Calculated properties

| formula | system | functional | remark | result |
|---|---|---|---|---|
| O interstitial in amorphous Ga-Zn-O (Ga:Zn = 2:1) | E<sub>F</sub> − E<sub>CBM</sub> = 0, Δμ = 0 with respect to ½O<sub>2</sub> | DD-PBE0 | a learned potential made the glass; not checked against measurements, and a related check on crystals missed | SD of E<sub>form</sub> over sites (charge state 0) 0.19 eV; SD of E<sub>form</sub> over sites (charge state -2) 0.43 eV |
| oxygen vacancy (V_O) in amorphous tin zinc oxide with Sn:Zn = 2:1 | E<sub>F</sub> − E<sub>CBM</sub> = 0, Δμ = 0 with respect to ½O<sub>2</sub> | DD-PBE0 | a learned potential made the glass; not checked against measurements; some of its traps are shallow in r2SCAN, and may ionise in a larger cell | SD of E<sub>form</sub> over sites (charge state 0) 0.54 eV |